Formula  System  Theory  Remark  Result
freestanding ZrO2 membrane with (011) faces and 8 cation layers, derived from the polar oIII polymorph (Pca2_1)  polarization axis c, +1.5% applied biaxial strain, 1 OH⁻ bound to the positively poled surface and as many H⁺ to the negatively poled one per 39 Å² cell  r²SCAN+rVV10  not checked against measurements  mean cation–anion bond length in cation layer 1 (numbered from the positively polarized face) 2.098 Å; mean cation–anion bond length in cation layer 2 (numbered from the positively polarized face) 2.155 Å; mean cation–anion bond length in cation layer 3 (numbered from the positively polarized face) 2.159 Å; mean cation–anion bond length in cation layer 4 (numbered from the positively polarized face) 2.156 Å; mean cation–anion bond length in cation layer 5 (numbered from the positively polarized face) 2.153 Å; mean cation–anion bond length in cation layer 6 (numbered from the positively polarized face) 2.151 Å
vacuum-separated HfO2 (001) slab containing 6 cation planes and constructed from the tetragonal structure (space group P42/nmc)  reference cell for hkl: 3.6 × 3.6 × 5.2 Å, adsorbate loading per face: 1 H2O per 25 Å²  r²SCAN+rVV10  not checked against measurements; the film left that phase as it relaxed, and what it became depends on the search  average bond distance in metal layer 1 counting inward from the surface (mean of top and bottom) 2.105 Å; average bond distance in metal layer 2 counting inward from the surface (mean of top and bottom) 2.127 Å; average bond distance in metal layer 3 counting inward from the surface (mean of top and bottom) 2.131 Å